Calculated properties

At the r2SCAN+rVV10 level, amorphous HfO$_2$ with 6.7 OH/nm² after adsorption of 6.7 HCl/nm² (1.20 nm² cell) (remark: a rebuilt layer, which a real surface needn't reach; one patch of a glass that a learned potential made) shows a modification-induced vacuum level shift, measured against the potential deep inside the slab of 1.74 eV.

At the ωB97X-D3(BJ) level, the gas-phase abstraction SiCl(CH3)3 + Cl → SiCl(CH2)(CH3)2 + HCl shows a molar reaction entropy Δ$_r$S at T = 298 K and p = 1 bar of 39.5 J/(mol K) and a ZPE contribution to the enthalpy of reaction of -17.9 kJ mol⁻¹.

According to HSE06 hybrid DFT, interstitial H near the interface of SiO2 on the polar faces of GaN (1.5 Å into the amorphous SiO2 from interface 1, the Ga face, (0001), of GaN against SiO2, bonded to 1 O at charge +1, bonded to 1 Ga at charge -1, Fermi level at the VBM of GaN, against H2 molecules) (remark: one site in one model; the H stays a proton, with its electrons on the stack's own atoms; not checked against measurements) has a ΔH$_f$ (q = 0) of 0.31 eV.

At the HSE06-D3(BJ)//r2SCAN+rVV10 level, the etch step (*Ge)3GeBr + Br2(g) → (*Ge)2GeBr2 + *GeBr (Br2 breaking the Ge-Ge back bond) on Ge(111) surface with each topmost Ge atom bonded to one Br atom (1.25 nm² cell) (remark: not checked against measurements; other bonds change too) shows a product energy minus the sum of the isolated reactant energies of 0.66 eV.

At the r2SCAN+rVV10 level, a parallel bilayer of CdI2-type ZnBr2 on HfSe2 sliding from AbC AbC to AbC BcA stacking (sites lettered from the bottom, anions in capitals, strained to a common lattice) (remark: not checked against measurements; rough, as the fitted sliding curve is poor; the shear stress is rough) shows a peak interlayer shear stress (AbC AbC start) of 292 MPa.

According to HSE06 on r2SCAN geometries, an O atom (bonded to 3 In and 1 Ga; 4.00 Å from the defect) at interstitial H (charge -1; as H on metal; nearest metals Ga at 1.7 Å, In at 2.3 Å, Ga at 2.9 Å, Ga at 3.2 Å and In at 3.3 Å) in indium gallium oxide (amorphous, 3 In per 1 Ga) (remark: such values missed their lab check; a learned potential made the glass; usually not the lowest form at this charge) has a ¹⁷O NMR quadrupolar coupling parameter C_Q of -2.65 MHz.

At the HISS + one-dimensional multiphonon theory with HSE06 coupling level, tantalum on the gallium site (TaGa) in beta-gallium oxide (on the Ga site with 6 O neighbours at a mean 2.00 Å, net spin 0 μB at charge +2 and 1 μB at charge +1) (remark: other routes probably dominate; near or past the s-wave limit, so it only shows fast capture; such values missed their lab check badly, and real capture can be far faster) shows a direct MPE electron capture cross section at 300 K (initial charge +2) of 5e-13 cm².

At the HSE06 on r2SCAN+rVV10 geometries level, polar orthorhombic (Pca21) ZrO$_2$ ((101) film at +2% biaxial strain, uniform polarization reversal with oxygen crossing the cation planes, through Pbcm) shows a calculated band-gap energy (at the transition state) of 5.43 eV.

At the rev-vdW-DF2 level, the reaction Ni(tmeda)Cl2* + Al(CH3)3* → Ni(tmeda)Cl* + Al(CH3)3Cl* on Ni(111) (tmeda: tetramethylethylenediamine) (remark: this method puts whole depositions too far uphill; a bond is so stretched that an adsorbate may be little more than its pieces) shows a reaction energy with each species adsorbed separately of -1.03 eV.

At the ωB97M-V/SMD//B3LYP-D4 level, the aqueous Si–O cleavage reaction between NH$_2$OH (reacting at its O site) and Si(OSiH$_3$)$_2$F-OSiH$_3$ (a molecular model of SiO$_2$) (3 further explicit waters, etchant at 1 mol/L, associative path) (remark: this method missed its lab check) shows a reactant complex (RC) electronic energy relative to infinitely separated reactants of -40.1 kJ mol⁻¹, an electronic energy of the first saddle point (Si–O bond formation) measured from the separated reactants of -27.3 kJ mol⁻¹, an electronic energy ΔE of the first intermediate (an adduct) with the separated reactants as zero of -58.8 kJ mol⁻¹, an electronic energy ΔE of the second TS (transfer of H) measured from the separated reactants of 4.7 kJ mol⁻¹, an E$_{el}$(INT2, adduct) − E$_{el}$(separated reactants) of 2.1 kJ mol⁻¹ and a relative electronic energy of TS3 (Si-O scission, separated reactants set to zero) of 5.5 kJ mol⁻¹.

According to RPBE on rescaled r2SCAN geometries, a self-supporting film (orientation (10-10), thickness 1.11 nm) of Al3 Ni2 (P-3m1) (10 atomic layers, both faces Al-terminated, 300 K, current along [0001]) (remark: not checked against measurements) has a ballistic conductance divided by width (G$_b$/W) of 5.02 G₀/nm, an area-specific ballistic conductance G$_{bal}$/A of 0.345 ×10¹⁵ S/m², a ratio of ballistic conductance per cross-sectional area to that of the bulk of 0.768 and an electrical conductivity normalized to the bulk value for the same constant relaxation time of 0.631.

At the r2SCAN meta-GGA level, a Ga atom (bonded to 4 O at 1.83 to 1.85 Å) in indium gallium oxide (amorphous, 1 In per 1 Ga) (defect-free, quenched sample 5) (remark: such values missed their lab check; a learned potential made the glass) shows a ⁷¹Ga quadrupolar coupling constant C_Q of -7.1 MHz and a η$_Q$ of 0.70.

According to r2SCAN+rVV10, a single Pt adatom on Mo(211) (remark: the program warned about an electronic state; the slab's magnetism may be an artefact) has an energy change for site exchange with a surface atom of 0.730 eV.

According to PBEsol ΔSCF on r2SCAN+rVV10 geometries, a Cl atom (in ClMoO2; bonded to Mo) of reacted MoO2Cl2 (split into ClMoO2 (on W) and Cl (on W)) on W(110) surface with a 1/2 ML (2×1) oxygen overlayer in threefold sites (coverage 0.88 per nm²) (remark: not checked against measurements; other products may be lower) has a Cl 2p3/2 binding energy shift relative to Cl bonded to Mo in gas-phase MoO$_2$Cl$_2$ (work function of the adsorbate-free surface added) of -2.96 eV.

According to r2SCAN+rVV10 on rev-vdW-DF2 geometries, an ordered monolayer of the thiol C12H23F3S (R-SH → RS* + H*, R = 12,12,12-trifluorododecyl, H* on a surface anion) on uncoated AlN(10-10) substrate (remark: this kind of calculation missed its lab check) has an optimal packing density among 2.59, 3.24 and 4.32 (lowest energy per molecule) of 3.24 molecules/nm².

At the transition-state theory on r2SCAN+rVV10 level, the reaction GeH3Cl(g) → GeH3* + Cl* (dissociative adsorption) at two neighbouring rebonded atoms at a step's foot (bare Si and bare Si) on H-covered Si(001)-(2×1) with rebonded SB step edges, apart from the reacting sites (4.73 nm² cell) (remark: this method missed its lab check on barriers; a lower path may exist) shows a log10 r (r in s⁻¹ per free site), from the gas phase at 1 Torr and 400 °C of 3.6, a log10 r (r in s⁻¹ per free site), from the gas phase at 1 Torr and 600 °C of 3.3, a log10 r (r in s⁻¹ per free site), from the gas phase at 1 Torr and 800 °C of 3.2, a log10 r (r in s⁻¹ per free site), from the gas phase at 1 Torr and 1000 °C of 3.1, a log10 of the rate constant in s⁻¹ from the adsorbed state at 400 °C of 11.5 and a log10 of the rate constant in s⁻¹ from the adsorbed state at 600 °C of 11.7.

According to LDA on PBEsol geometries, a random distribution of silicon vacancies in yttrium monosilicide (YSi) (Cmcm) (6.2 per 100 lattice sites, or 12% of the Si sites, begun with parallel moments) (remark: relaxed without spin) has an electronic density of states at the Fermi energy, N(E$_F$) of 0.71 states/(eV atom).

According to r2SCAN+rVV10//rev-vdW-DF2, the reaction acac* → CH3C(CH)O* + CH3CO* on Ir(100) (acac: acetylacetonate) (remark: not checked against measurements) has a reaction energy with each species adsorbed separately of -0.91 eV.

According to RPBE//rev-vdW-DF2, the reaction Cu(hfac)2(g) + N2H4(g) → Cu(s) + 2 Hhfac(g) + NHNH(g) (Hhfac: hexafluoroacetylacetone (enol), hfac: hexafluoroacetylacetonate) (remark: this method missed its lab check, putting depositions too far uphill) has a ΔE$_{elec}$ of reaction of 0.25 eV, a Δ$_r$G at 200 °C, p$_i$ = 1 bar for every gas of -0.78 eV, a Δ$_r$G at 300 °C, p$_i$ = 1 bar for every gas of -0.96 eV and a Δ$_r$G at 400 °C, p$_i$ = 1 bar for every gas of -1.14 eV.

At the DFT (PBEsol) level, Zn randomly substituted for Ru in ruthenium aluminide (RuAl) (Pm-3m) (6.1 per 100 lattice sites, or 12% of the Ru sites) shows an electronic density of states at the Fermi energy, N(E$_F$) of 0.59 states/(eV atom).

At the r2SCAN meta-GGA level, P substituting for Si at the coincidence interface of C54 TiSi$_2$(001) with N-terminated TiN(111) (substituting on the most open Si site, one solute atom per 1.38 nm², matched at 7:19 surface cells, rotated by 4.2°, TiN strained by -3.1% and -3.6%, with a the shortest axis and c the longest) (remark: not checked against measurements; an idealized interface, with no sites tried inside the TiN; may depend strongly on the coverage) shows a segregation energy E$_{seg}$ (zero: solute substituting in bulk TiSi$_2$, negative: bound) of 0.51 eV.

According to ωB97M-V//ωB97X-D3(BJ), gaseous NiH(dmamp)⁺ (cation of: (1-dimethylamino-2-methyl-2-propoxo)hydridonickel) has a ground-state spin multiplicity (2S + 1) of 2.

At the rev-vdW-DF2 level, MoO$_2$Cl$_2$_ad on the Si termination of tetragonal MoSi$_2$(112) already bearing I adatoms at an areal density of 5.6 nm⁻² (1.24 nm² cell) (remark: the surface itself rearranges; the layer rearranges into a higher form than its reference, and a lower one may exist; the search may have missed a lower arrangement of the layer) shows a nearest-neighbour Mo_ads–Si_surf distance of 2.54 Å, a shortest adsorbate-surface Mo-Mo bond length of 3.17 Å, a nearest-neighbour Cl_ads–Si_surf distance of 2.18 Å, a nearest-neighbour O_ads–Si_surf distance of 1.72 Å, a nearest-neighbour O_ads–Mo_surf distance of 2.09 Å and a maximum Mo–Cl bond distance in the adsorbate of 2.61 Å.

According to r2SCAN+rVV10//rev-vdW-DF2, the reaction CHCHCCH(O)CH2CH2CC* + O* → CHCHCCH(O)CH2CHCC* + OH* on Rh(100) (remark: the same calculation in rev-vdW-DF2 missed its lab check) has a barrier height from the separately adsorbed reactants of 1.31 eV.

According to HSE06 hybrid DFT, an In dangling bond (backed by two P and one O) with added Cl near the interface of HfO2 on In-terminated InP(001) (1.0 Å into the InP from interface 2, the lower cation-terminated (001) face of InP against HfO2) (remark: one site in one model; shallow levels aren't counted; a lower structure may be missing; the passivant also bonds to other atoms) has an equilibrium trap charge state with the Fermi level at E$_v$ of InP of 2 e and a stable charge state at the CBM of InP of 0.00 e.

At the DFT (PBEsol) level, (Y, P)-codoped t-Hf$_{0.5}$Zr$_{0.5}$O$_2$ (P42/nmc) with dopants on 6.25% and 6.25% of cation sites, respectively (stress-free, one quasi-random Hf14Zr14Y2P2O64 cell) (remark: not checked against measurements; the tetragonal cell is distorted, and is tetragonal only on average) shows a calculated band-gap energy (counting any defect levels) of 4.09 eV.

According to RPBE//rev-vdW-DF2, the reaction SiH3Cl* → SiH3* + Cl* on Si-terminated PtSi(011) (axes b < a < c) precovered with 17.7 Pt per nm² (1.58 nm² cell) (remark: the path may rise further; only an estimate, as no saddle converged; further bonds break past the saddle) has a TS energy vs. gas-phase reactant of 0.27 eV.

At the r2SCAN meta-GGA level, an O atom (bonded to 2 Ga and 1 Zn; 3.14 Å from the defect) at interstitial H (charge -1; as a hydroxyl; nearest metals Ga at 2.4 Å, Ga at 2.6 Å, Ga at 2.9 Å, Zn at 3.0 Å and Ga at 3.1 Å) in gallium zinc oxide (amorphous, 2 Ga per 1 Zn) (remark: such values missed their lab check; a learned potential made the glass; metals trap two of the electrons) shows a ¹⁷O NMR quadrupolar coupling parameter C_Q of -2.81 MHz and a η$_Q$ of 0.78.

At the r2SCAN meta-GGA level, the recoil ejection of TiF from the surface of fluorinated anatase TiO2(101), with 5.2 terminal F and 5.2 bridging F per nm² (kick along the outward normal to the group TiF as a whole with ligands that it shared with its neighbours, which has 5 Ti-O and 1 F-Ti bonds to the surface and whose Ti lies 2.80 Å below the highest atom, 1.16 nm² cell at 0 K) shows a mean length of its Ti–O bonds with the surface prior to the kick of 1.94 Å, a F–Ti bond length to the surface before the recoil of 1.99 Å, a Ti–F distance inside the group before the recoil kick of 1.99 Å, a group Bader charge q$_{Bader}$ before recoil of 1.62 e, an atoms-in-molecules (AIM) charge on the kicked Ti before the impulse of 2.30 e and a mean Bader charge on the bonded O neighbors before the kick of -1.14 e.

At the HSE06-D3(BJ)//r2SCAN+rVV10 with a CCSD(T) cluster correction level, the reaction N-H* + GeMe4 → N-GeMe3* + CH4 (first ligand exchange) on β-Si$_3$N$_4$(0001) surface with 6.0 NH$_2$/nm² and 6.0 NH/nm² (1.50 nm² cell) (remark: not checked against measurements) shows an adsorption energy prior to reaction (negative values indicate binding) of -0.48 eV, a net energy change from isolated reactants to isolated products of -0.73 eV, a net energy change for adsorption plus surface reaction, starting from separated reactants and excluding product desorption of -0.88 eV and a ΔE for desorption of the volatile product of 0.15 eV.

According to HSE06 on r2SCAN geometries, Zn-doped SiGe (F-43m, 6.25% of Ge sites substituted, 1.5×10²¹ cm⁻³) (ordered alloy, periodic array of neutral dopants, at the undoped r2SCAN lattice, no spin-orbit coupling) (remark: this method missed its lab check) has a calculated doped-minus-undoped band gap difference using the host-like band edges of -0.273 eV.

At the r2SCAN meta-GGA level, niobium trialuminide (NbAl$_3$) (I4/mmm) (D022 structure, in shear on (001) along [110], other stresses relaxed) shows an interatomic distance of the most elongated Nb-Al neighbor pair at 0% applied shear strain of 2.875 Å, an interatomic distance of the most elongated Nb-Al neighbor pair at 1.4% applied shear strain of 2.890 Å, an interatomic distance of the most elongated Nb-Al neighbor pair at 3.5% applied shear strain of 2.915 Å, an interatomic distance of the most elongated Nb-Al neighbor pair at 7% applied shear strain of 2.960 Å, an interatomic distance of the most elongated Nb-Al neighbor pair at 10.5% applied shear strain of 3.009 Å and an interatomic distance of the most elongated Nb-Al neighbor pair at 14% applied shear strain of 3.062 Å.